GdInBr₆ (C2, monoclinic) / r²SCAN+rVV10 (remark: the magnetic order is undecided) / net magnetic moment μ 0.88 μB per atom
ScHf₄N₅ (Immm, orthorhombic) / DFT (r2SCAN) / net magnetic moment μ 0.00 μB per atom
Sr₇CaTi₆Ir₂O₂₄ (P2, monoclinic) / hybrid DFT (HSE06) / net magnetic moment μ 0.00 μB per atom
Bi2(SeO3)3 (Pnma) / DFT (r2SCAN) / net magnetic moment μ 0.00 μB per atom